Calculated properties

[DFT (r2SCAN)] LuOs2Si2 (I4/mmm): resistivity ρ at 300 K = 20.2 μΩ·cm
[DFT (r2SCAN)] Y3B4F2 (Immm, #71): E_form = -1.67 eV per atom
[DFT (r2SCAN)] YGaO3 (R3c, #161): theoretical density = 6.13 g/cm^3, energy above the convex hull of competing phases = 83 meV/atom, cohesive energy = 6.04 eV per atom
[DFT (r2SCAN)] YbGa6 (P4/nbm): mean atomic volume = 19.3 Å³/atom
[hybrid DFT (HSE06)] NaBa3SiSb (Pmn21): calculated lowest direct bandgap = 0.57 eV
[r2SCAN+rVV10] Rb2AgAs (Cmcm): mean atomic volume = 32.0 Å³/atom
[r2SCAN+rVV10] Li2YS2 (P6_3/mmc, #194): E_form = -1.77 eV per atom
[DFT (r2SCAN)] ScNb3H8 (Pm-3m, #221): theoretical density = 5.70 g/cm^3, energy above the convex hull of competing phases = 23 meV/atom, cohesive energy = 3.87 eV per atom, DOS at E_F = 0.37 per eV per atom
[DFT (r2SCAN)] Ti3H7 (P-3m1): net magnetization = 0.00 μB per atom
[r2SCAN+rVV10] Ta2O3(C2O4)2 (C2/m): calculated lowest direct bandgap = 2.89 eV
[DFT (r2SCAN)] Cs2OsO4 (P2_1/c, #14): E_form = -1.52 eV per atom
[r2SCAN+rVV10] La4CTe4 (P-43m, #215): theoretical density = 6.24 g/cm^3, energy above the convex hull of competing phases = 191 meV/atom, cohesive energy = 5.30 eV per atom, DOS at E_F = 0.36 per eV per atom
[r2SCAN+rVV10] Na3VTe4 (I-43m, #217): E_form = -0.71 eV per atom
[r2SCAN+rVV10] Cd(NO3)Br (Pc, #7): mean atomic volume = 16.7 Å³/atom
[DFT (r2SCAN)] Ta2CrB2 (P4/mbm): net magnetization = 0.00 μB per atom
[DFT (PBEsol)] TiIn3 (I4/mmm, #139): ω_log = 13.8 meV, λ⟨ω²⟩ = 51 meV²
[DFT (PBEsol)] FrUTaO6 (P2_1, #4), temperature: 300: κ_L along the c axis at 300 K from the phonon BTE with PBEsol = 1.10 W/m-K
[r2SCAN, of the electrons alone, at long wavelengths] BaHgS2 (Pmc21): birefringence δ = 0.038, refractive index (RI) = 2.475
[rev-vdW-DF2] CaI2·2H2O (C2/m): theoretical density = 3.05 g/cm^3, energy above the convex hull of competing phases = -2 meV/atom
[DFT (r2SCAN)] Nowotny–Juza LiCdAs: theoretical density = 5.22 g/cm^3, energy above the convex hull of competing phases = -73 meV/atom, cohesive energy = 2.43 eV per atom
[DFT (r2SCAN)] Ca2TlN (R-3m, #166): resistivity ρ at 300 K = 144.9 μΩ·cm
[DFT (r2SCAN)] Cs4Na3Ac7O14 (P3m1, #156): mean atomic volume = 21.4 Å³/atom
[r2SCAN+rVV10] Hf3N4 (hafnium(IV) nitride) (R-3m, #166): static dielectric constant ε_0 = 55.2; vs experimental value: Hf3N4 (amorphous): static permittivity = 30 (film, grown by atomic layer deposition)
[DFT (r2SCAN)] Li3GeO (P4/mmm, #123): theoretical density = 2.99 g/cm^3, cohesive energy = 3.37 eV per atom, DOS at E_F = 0.279 per eV per atom